a free-standing (110) film of 10 cation layers cut from rock salt (Fm-3m) AlN, 2×2 cell, with 2 HF taken up on each face per 46 Å² cell by r²SCAN+rVV10 (remark: not checked against measurements) → in-plane surface stress τ in the direction of the 5.70 Å cell vector (positive in tension) -4.52 N/m, surface stress in the in-plane direction orthogonal to the 5.70 Å edge of the surface cell (positive values tensile) -0.27 N/m, absolute value of the shear surface stress τxy with x parallel to the 5.70 Å lattice vector 0.00 N/m